First-principles data

At the MACE-MPA-0 (machine-learned potential) level, Sr$_{2}$HfPtO$_{6}$ in Fm-3m (remark: without LO-TO splitting) shows a highest optical phonon frequency at Γ of 753 cm⁻¹.
At the r2SCAN level, Hf$_{5}$AlRh$_{4}$ in P4/mmm (pressure: 1.5 GPa) shows a density of states within about 0.2 eV of the Fermi energy of 0.747 states/eV per atom.